formula & space group & method & remark & result \\
\hline
tetragonal V2NiPt9 & P4/mmm, No. 123 & r2SCAN meta-GGA & - & volume per atom 14.6 Å3/atom \\
CaIr2Si2 & P4/nmm & r2SCAN meta-GGA & metallic, and in good metals electrons carry most of the heat & ratio of bulk modulus to shear modulus 2.97; longitudinal speed of sound 5.01 km/s; transverse elastic wave velocity v_t 2.41 km/s; mean sound speed 2.71 km/s; Debye temperature T_D 316 K; κ_ph,min 0.84 W m⁻¹ K⁻¹ \\